Computed values

According to MACE-MPA-0 (machine-learned potential), Zn₄La₂C₂AsP (P4mm, No. 99) has an energy relative to the composition-weighted average of Zn₂LaCP and Zn₂LaCAs in their P4mm forms of 0.535 meV per atom.